HSE gives SrAg2Te2(11-20) (P-3m1) (6.9 Å thick layer) an E_surf of 0.37 J/m2.